{"formula": "fragmentation of surface-bound AlH(CH3)2 into AlH(CH3) and CH3 adsorbates on Al-terminated Al3Ti(110) after preadsorption of 15.0 × 10¹⁴ F atoms/cm²", "case": "1.4 nm² surface supercell", "xc": "RPBE//rev-vdW-DF2", "remark": "the surface itself rearranges; an adsorbed state may be short-lived; the layer has a lower arrangement that the search missed; the barrier may be too high, as the path starts above the reactants' lowest state; the saddle has no imaginary mode on a rigid slab; the layer rearranges into a higher form than its reference, and a lower one may exist; may include a further rebuilding of the surface; the saddle is mainly another motion than the bond's breaking", "activation energy from the adsorbed reactant [eV]": 1.59}
{"formula": "the aqueous reaction H2O2 + Al(OH)2(NHAlCl2(H2O))(H2O) → AlCl2(OOH)(H2O) + Al(OH)2(NH2)(H2O)", "case": "undissociated molecules at 1 mol/L in pure water, no explicit solvent", "xc": "ωB97M-V/SMD//B3LYP-D4", "remark": "checked against only a few measurements", "Gibbs free energy of reaction at 25 °C [kJ mol⁻¹]": -8.7, "electronic reaction energy [kJ mol⁻¹]": 3.6}
{"formula": "alpha-quartz SiO2", "sg": "P3_221", "case": "fluorine–zirconium complex (F(O)–Zr(Si)), charge 0, spin 1/2, about C1 symmetry, nucleus: O with 2 Si at 1.62 Å, 3.32 Å from the atom with the most spin", "xc": "PBEsol on HSE06 geometries", "remark": "this charge is never the stable one", "isotropic hyperfine parameter a for ¹⁷O [MHz]": -11.9, "¹⁷O anisotropic hfi parameter (A∥ − a)/2 [MHz]": -0.91, "electric quadrupole interaction constant eQV_zz/h of O-17 [MHz]": -5.03, "spin density integrated over the atom's Voronoi cell [electrons]": 0.026}
{"formula": "O_i in a-In-Ga-Zn-O (In:Ga:Zn = 5:1:6)", "case": "averaged across sites", "xc": "r²SCAN + transition-state theory", "remark": "a learned potential made the glass; not checked against measurements; it may sooner change its charge at some sites; a lower hop is often missed", "log₁₀ of the minimum-barrier hop rate (per s) of the spare O²⁻ ion, charge -2, at 100 °C": 2.7, "log₁₀ of the minimum-barrier hop rate (per s) of the spare O²⁻ ion, charge -2, at 250 °C": 5.5, "log₁₀ of the minimum-barrier hop rate (per s) of the spare O²⁻ ion, charge -2, at 400 °C": 7.1}
{"formula": "tantalum at the Σ9 (114)[1-10] symmetric tilt grain boundary in fcc iridium", "case": "one solute per 1.25 nm² of boundary area", "xc": "r2SCAN meta-GGA", "remark": "only its sign was checked against measurements; the parted cell's thin grains changed as it relaxed", "change in ideal work of separation per segregant atom, Rice-Wang thermodynamic model, segregant remaining at its as-fractured site (negative if embrittling) [eV]": 0.69, "areal change in separation energy caused by the solute, with no solute rearrangement to other sites on the fracture surface [J m⁻²]": 0.09}
{"formula": "clean amorphous Al2O3 surface", "case": "etch step CH3F(g) → CH3 (on 1 O) + F (on 1 Al), with the surface's O-Al and O-Al formed, and O-Al parted (CH3F breaking its C-F bond), 1.11 nm² supercell", "xc": "r²SCAN+rVV10", "remark": "not checked against measurements; one patch of a glass that a learned potential made", "barrier height ΔE‡ above the adsorbed pre-reaction complex [eV]": 1.19, "ΔE_TS vs. isolated reactants [eV]": 0.24, "E_a,rev [eV]": 2.35}
{"formula": "AlN", "case": "hafnium–zirconium complex (Hf(Al)–Zr(Al)), charge -1, spin 1/2, about Cs symmetry, nucleus: Al with 4 N at 1.85 to 1.90 Å, 4.12 Å from the atom with the most spin, mean of 2 alike", "xc": "HSE06 hybrid DFT", "²⁷Al C_Q [MHz]": -1.91, "η_EFG": 0.21, "spin density integrated over the atom's Voronoi cell [electrons]": 0.031, "site-projected net spin of p character (PAW sphere) [electrons]": 0.002, "d-orbital spin population in the atom's PAW sphere [electrons]": 0.004}
{"formula": "cluster of 5 iron atoms on hydroxylated monoclinic HfO2(-111) with 2.3 terminal OH per nm² and 2.3 bridging OH per nm²", "case": "most stable 3D or vertical isomer", "xc": "r²SCAN+rVV10", "shortest Fe-Fe internuclear distance in the cluster [Å]": 2.26, "minimum distance to surface O atoms [Å]": 2.00, "net Bader charge of the cluster [e]": 0.72, "sum of the Hirshfeld spin moments of the cluster atoms [μB]": 14.5, "cluster adhesion energy referenced to the unrelaxed gas-phase cluster in its supported shape (positive means bound) [eV]": 4.42}
{"formula": "stibnite Sb2S3", "sg": "Pnma", "case": "carbon substituting for sulfur, Wyckoff position 4c, coordinated by 3 Sb at an average distance of 2.72 Å", "xc": "r²SCAN+rVV10 with HSE06 band edges", "remark": "a further charge may be stable", "maximum stable charge state [e]": 6, "lowest stable charge state [e]": -2}
{"formula": "alpha-AlF3 (01-12), 5-fold coordinated site", "case": "ligand transfer F* + SiHCl(CH3)2 → H* + SiFCl(CH3)2, which hands H to a top Al atom (originally bonded to 5 F), surface unit cell of 1.92 nm²", "xc": "r²SCAN+rVV10", "remark": "not checked against measurements", "adsorption energy of the unreacted molecule (negative = exothermic) [eV]": -1.08, "E_rxn, isolated reactants to isolated products [eV]": 0.92, "reaction energy with products still adsorbed, relative to the separated reactants [eV]": 0.91}
{"formula": "reaction Rh(EtCp)(chd)* → Rh(cyclo[CH2CHCHCHCHCH])(EtCp)* + H* on Rh(100)", "case": "chd: 1,3-cyclohexadiene", "xc": "harmonic transition-state theory on rev-vdW-DF2", "remark": "this method missed its lab check on barriers; an adsorbate's ring lies on the surface, and has nearly left its metal; a lower path, on which other bonds change too, may exist", "log10 k_b (s⁻¹ per site, unit coverages) at 300 °C": -26.5}
{"formula": "pristine Al(111)", "case": "Si atom (bonded to 4 O) of intact adsorbed Si(OEt)4, at a coverage of 0.91/nm²", "xc": "r²SCAN on r²SCAN+rVV10 geometries", "atoms-in-molecules (AIM) charge on Si in the ground state [e]": 3.18}
{"formula": "CaF2(111) slab", "case": "reaction Ca(OCH3)* + F* + CH3OH(g) → Ca(OCH3)2* + HF(g) at a top Ca atom (originally bonded to 7 F), surface unit cell of 1.52 nm²", "xc": "ωB97M-V//r²SCAN+rVV10", "remark": "not checked against measurements", "ΔE_uptake of the ligand [eV]": 0.78}
{"formula": "AlN (wurtzite), Ca content 8.33% and Hf content 8.33% of cation sites", "case": "(0001) film under +2% biaxial strain, one quasirandom Al40Ca4Hf4N48 supercell, lowest of the unconstrained polarization-reversal paths found, 48 f.u. reversed", "xc": "DFT (PBEsol)", "remark": "not checked against measurements", "energy barrier to polarisation reversal, ΔE_b [meV per formula unit]": 60.3}
{"formula": "HfZrO4", "sg": "Pc", "case": "C on O's site next to Y on Zr's site, polar orthorhombic phase, Hf and Zr in alternate (001) planes, charge -1, on the O site with 2 Hf at 2.13 to 2.25 Å and 2 Zr at 2.13 to 2.26 Å, atom: Y with 7 O at 2.21 to 2.92 Å and 1 C at 2.45 Å, part of the defect", "xc": "r2SCAN meta-GGA", "QTAIM atomic charge of Y in the ground state [e]": 2.21}
{"formula": "TiO2(001) (anatase, hydroxylated, terminal OH at 4.7 nm⁻²)", "case": "N atom (bonded to 2 C and Hf; one of 2 alike) of intact adsorbed HfCp(NMe2)3, at a coverage of 0.78/nm²", "xc": "HSE06 ΔSCF on r²SCAN+rVV10 geometries", "remark": "its lab check passed, but had no case like this; the real surface's full reconstruction is left out; at best metastable, as a reacted form is lower", "E_B(N 1s) (adsorbate-free surface E_vac = 0, calibrated to one experimental line) [eV]": 402.98}
{"formula": "bare diamond(100), with symmetric dimers (2×1)", "case": "surface C atom (bonded to H and 3 C; 0.1 Å above the adsorbate-free surface's top heavy atom) beside reacted H2O (split into OH (on C) and H (on C)), at a coverage of 0.99/nm²", "xc": "HSE06 ΔSCF on r²SCAN+rVV10 geometries", "remark": "other products may be lower", "E_B(C 1s) (adsorbate-free surface E_vac = 0, calibrated to one experimental line) [eV]": 290.53, "C 1s BE shift from the substrate signal [eV]": -0.47}
{"formula": "sphalerite (ZnS)", "case": "scandium substituting for zinc, spin state with total moment 0 μB for defect charge +1 and 1 μB for defect charge 0", "xc": "r2SCAN meta-GGA", "remark": "such values missed their lab check", "full width at half maximum of the emission band at 0 K for hole capture at charge 0 [eV]": 0.23}
{"formula": "H3PO4-promoted hydrolytic scission of the Si-O bond in SiF3-OGe(OH)3, modelling oxidized SiGe, in aqueous solution", "case": "3 additional explicit H₂O, etchant at 1 mol L⁻¹, associative reaction path", "xc": "r²SCAN-D4/SMD//B3LYP-D4", "remark": "this method missed its lab check", "free energy of intermediate 5 (adduct) at 25 °C with respect to the separated reactants [kJ mol⁻¹]": 18.8}
{"formula": "bare rutile GeO2(110)", "case": "ordered monolayer of the phosphonic acid C10H6F17O3P (R-PO(OH)2 → RPO3H* + H*, R = 1H,1H,2H,2H-perfluorodecyl, H* on a surface anion)", "xc": "rev-vdW-DF2", "remark": "not checked against measurements; sensitive to the slab's thickness; a small difference, which magnifies errors; at one density or more, a proton has passed between the heads, so the equation gives their average form", "differential reaction energy per molecule from 2.80 to 3.74 molecules/nm² (negative = favorable) [eV]": -1.8}
{"formula": "amorphous Ga-Zn oxide (Ga:Zn = 2:1)", "case": "O atom (bonded to 2 Ga and 1 Zn; 3.77 Å from the defect) at an O vacancy (charge +2; the missing O was bonded to 2 Ga and 1 Zn; nearest metals Ga at 1.9 Å, Ga at 2.0 Å, Zn at 2.0 Å, Zn at 3.2 Å and Ga at 3.3 Å)", "xc": "LAK on r²SCAN geometries", "remark": "such values missed their lab check; a learned potential made the glass; includes a lasting rearrangement of the glass", "¹⁷O NMR quadrupolar coupling parameter C_Q [MHz]": 4.56}
{"formula": "non-crystalline Ga-Zn oxide of metal composition Ga:Zn = 5:1", "case": "Zn atom (neighbours O at 1.89, 2.09 and 2.11 Å; H at 1.67 Å; nearest metal Ga at 2.70 Å; 1.67 Å from the defect) at an O vacancy holding one H (charge -1; as H on metal; the missing O was bonded to 2 Ga and 1 Zn; nearest metals Ga at 1.4 Å, Ga at 1.8 Å, Zn at 2.8 Å, Ga at 3.2 Å and Ga at 3.3 Å)", "xc": "r2SCAN meta-GGA", "remark": "such values missed their lab check; a learned potential made the glass; metals trap two of the electrons", "⁶⁷Zn C_Q [MHz]": -26.5, "quadrupolar asymmetry": 0.24}
{"formula": "H interstitial near the SiO2–Si(111) interface", "case": "distance to interface 1 = 3.4 Å, in a-SiO2, CN(O) = 1 at q = +1, CN(Si) = 1 at q = -1", "xc": "HSE06 hybrid DFT", "remark": "one site in one model; includes a wider rearrangement of the stack; its rebonding leaves an atom further out short of a bond; this method missed its lab check", "thermodynamic charge-state transition energy (+1/-1) from the top of the silicon valence band [eV]": 1.12, "depth of the (+1/-1) transition level below the Si conduction band edge [eV]": 0.01, "E(+1/-1) − E_V, with E_V of amorphous SiO2 [eV]": 4.66, "depth of the (+1/-1) defect level below the conduction band edge of amorphous SiO2 [eV]": 2.81}
{"formula": "amorphous Ga-Zn oxide (Ga:Zn = 1:1)", "case": "H atom (neighbours Zn at 1.67 Å (which has 3 O), Zn at 1.68 Å (3 O); nearest O at 2.52 and 2.65 Å) at an O vacancy holding one H (charge 0; as H on metal; the missing O was bonded to 1 Ga and 3 Zn; nearest metals Zn at 1.7 Å, Zn at 2.0 Å, Ga at 2.2 Å, Zn at 2.7 Å and Zn at 3.0 Å)", "xc": "HSE06 on r²SCAN geometries", "remark": "a learned potential made the glass; it may ionize in a larger cell; this form is never the stable one in HSE06", "integrated s spin density within the atom's PAW sphere [electrons]": 0.006}
{"formula": "amorphous In-Ga oxide (In:Ga = 1:1)", "case": "Ga atom (bonded to 4 O; 3.73 Å from the defect) at an O vacancy holding one H (charge -1; as H on metal; the missing O was bonded to 1 In and 2 Ga; nearest metals Ga at 1.6 Å, Ga at 1.6 Å, In at 2.3 Å, In at 3.4 Å and Ga at 3.6 Å)", "xc": "HSE06 on r²SCAN geometries", "remark": "such values missed their lab check; a learned potential made the glass; metals trap two of the electrons, and in HSE06 such forms are almost never as stable as charge +1", "⁷¹Ga C_Q [MHz]": 23.7}
{"formula": "single Ni adatom on Ag(111) with both in-plane lattice constants reduced by 3%", "xc": "transition-state theory on PBEsol with r²SCAN+rVV10's prefactor", "remark": "not checked against measurements; only a scale, as the barrier is under 3 kT", "hopping rate per path in the easiest direction at 25 °C [s⁻¹]": 2.4e+11, "hopping rate per path in the easiest direction at 100 °C [s⁻¹]": 3.7e+11, "hopping rate per path in the easiest direction at 250 °C [s⁻¹]": 5.9e+11, "hopping rate per path in the easiest direction at 400 °C [s⁻¹]": 7.8e+11}
{"formula": "gaseous YPhCl2", "case": "name: dichloro(phenyl)yttrium", "xc": "binary-encounter-Bethe (BEB) theory on Hartree-Fock orbitals with an ωB97M-V threshold", "remark": "not checked against measurements", "peak electron-impact TICS [Å²]": 22.6, "electron energy at the peak of the ionisation cross section [eV]": 72}
{"formula": "Ge", "case": "aluminum–oxygen complex (Al(Ge)–O(i)), at the measured lattice, charge -1, Cs symmetry, local vibrational mode: the 2nd highest of 4", "xc": "DFT (PBEsol)", "harmonic wavenumber for a supercell of 64 lattice sites with single-k-point sampling [1/cm]": 515}
{"formula": "(100)-oriented Si0.5Ge0.5 with a 2×1 surface whose dimer atoms each carry one H", "case": "etch step (*Si)SiH3 → *SiH + SiH2(g) (SiH2 leaving; once the site has reacted with 2 H2), reactive Si, pre-reaction bond lengths H 1.48, H 1.48, H 1.49, Si 2.35 Å, 1.48 Å and 2.35 Å bonds broken, 1.22 nm² supercell", "xc": "HSE06-D3(BJ)//r²SCAN+rVV10 with a CCSD(T) cluster correction", "remark": "r2SCAN+rVV10 missed its lab check on barriers; one random arrangement of the alloy; the products lie above the transition state; the saddle covers only part of the step", "E_a [eV]": 1.86, "overall E_a (max. rise from any state to a later one, incl. desorption) [eV]": 2.60}
{"formula": "fluorinated wurtzite ZnO (10-10) surface with an F coverage of 11.9 nm⁻²", "case": "ligand transfer F* + SiI(CH3)3 → I* + SiF(CH3)3, which hands I to a top Zn atom (originally bonded to 4 F and 1 O), surface unit cell of 1.34 nm²", "xc": "rev-vdW-DF2//r²SCAN+rVV10", "remark": "r2SCAN+rVV10 missed its lab check on barriers; a higher saddle may lie on the way; the surface is metastable, as it has a lower form", "barrier height measured from the adsorbed state [eV]": 0.33, "ΔE_TS (relative to the separated reactants) [eV]": -0.20, "reverse barrier height referenced to the adsorbed products [eV]": 1.49}
{"formula": "HF-covered tetragonal SrTiO3(001), SrO-terminated, at 14.9 HF per nm², starting from the bare surface", "case": "removal of one surface atom as SrF2(g), surface unit cell of 1.21 nm²", "xc": "r²SCAN+rVV10", "remark": "not checked against measurements; a rebuilt layer, which a real surface needn't reach; an upper bound", "minimum removal energy over the sites sampled, any ligands coming from the surface [eV]": 4.70}
{"formula": "non-crystalline In-Ga oxide of metal composition In:Ga = 2:1", "case": "In atom (bonded to 6 O and 1 H; to 7 O without the defect; 2.31 Å from the defect) at an O vacancy with one H 4.1 Å away (charge -1; as H on metal; the missing O was bonded to 1 In and 2 Ga; the metals nearest to the vacant site are In at 1.6 Å, In at 1.6 Å, In at 2.9 Å, In at 3.2 Å and Ga at 3.5 Å)", "xc": "LAK on r²SCAN geometries", "remark": "such values missed their lab check, which had only other elements; a learned potential made the glass; metals trap two of the electrons, and in HSE06 such forms are almost never as stable as charge +1", "C_Q (e²qQ/h) of ¹¹⁵In [MHz]": 195}